Within revPBE, MnCoB4 in Pmm2 (+2.4% biaxial strain in the (001) plane) is found to have a DOS near EF (about ±0.2 eV) of 0.266 states/eV per atom. Within LDA, tetragonal NbTiBa2O6 in #123 is found to have a DOS near EF (about ±0.2 eV) of 0.211 states/eV per atom. Within PBE, hexagonal close-packed yttrium (ε_biax = +2.4% in the (0001) plane) is found to have a DOS near EF (about ±0.2 eV) of 1.932 states/eV per atom, a mean magnitude of the group velocity on the Fermi surface of 2.726 10⁵ m/s, an energy difference ΔE with respect to the unstrained lattice of 9.303 meV atom⁻¹ and a mean in-plane stress (negative in compression) of 1.996 GPa. hexagonal AgScGe in #189 was studied in PBEsol, where its DOS near EF (about ±0.2 eV) equals 0.191 states/eV per atom.